DFT results

compound	symmetry	case	method	energy per atom referenced to the P2 atomic arrangement [meV per atom]
HfGe$_{3}$O$_{8}$	P$\bar{1}$	P$\bar{1}$-ordered, unlike-pair fraction 46%	r2SCAN	-0.652